Calculated properties

When Tl2Mg10Cd4InAlSe16 in Pm is calculated with r²SCAN, the volume is 27 Å³/atom.